a free-standing (101) slab of polar orthorhombic (Pca21) HfO2 with 8 cation layers (polarized along c, with F⁻ adsorbates on the positive surface and fluorine substituted for oxygen on the negative, each at a coverage of 1 per 36 Å²) was studied in r2SCAN+rVV10 (remark: not checked against measurements), where its interlayer separation Δz between cation planes 1 and 2 (plane 1 at the positive polar surface) equals 1.654 angstrom, its interlayer separation Δz between cation planes 2 and 3 (plane 1 at the positive polar surface) equals 1.828 angstrom, its interlayer separation Δz between cation planes 3 and 4 (plane 1 at the positive polar surface) equals 1.817 angstrom, its interlayer separation Δz between cation planes 4 and 5 (plane 1 at the positive polar surface) equals 1.821 angstrom, its interlayer separation Δz between cation planes 5 and 6 (plane 1 at the positive polar surface) equals 1.778 angstrom and its interlayer separation Δz between cation planes 6 and 7 (plane 1 at the positive polar surface) equals 1.916 angstrom.

a free-standing (100) film of 2 cation layers cut from non-polar orthorhombic (Pbcn) ZrO2 (indexed on a 5.0 × 5.6 × 5.2 Å cell, bare) was studied in r2SCAN+rVV10 (remark: not checked against measurements; the Pbcn crystal isn't quite a minimum; the film left that phase as it relaxed, and what it became depends on the search), where its out-of-plane distance between metal-ion layers 1 and 2, numbered from each free surface and averaged over the two equals 2.749 angstrom.